r²SCAN ΔSCF on r²SCAN+rVV10 geometries gives a surface Cu atom (bonded to 9 Cu, and to Ge of the adsorbate; level with the adsorbate-free surface's top heavy atom) beside intact adsorbed GeCl2 on bare Cu(111) surface (1.14 nm⁻² coverage) (remark: its lab check passed, but had no case like this; at best metastable, as a reacted form is lower) an E_B(Cu 2p3/2) (E_F = 0, calibrated to one experimental line) of 933.03 eV, a Cu 2p3/2 CLS relative to the substrate component of 0.23 eV, an initial-state part of BE(Cu 2p3/2) − BE(substrate Cu 2p3/2) of 0.32 eV and a final-state (screening) contribution to the Cu 2p3/2 binding energy shift from the substrate line of -0.09 eV.